Calculated properties

Within r2SCAN meta-GGA, cubic Be₂C [#225] is found to have an atomisation energy per atom of 5.36 eV per atom. Measurements on it find a cohesive energy of 5.12 eV per atom (cubic, atomization energy from thermochemical data at 298 K).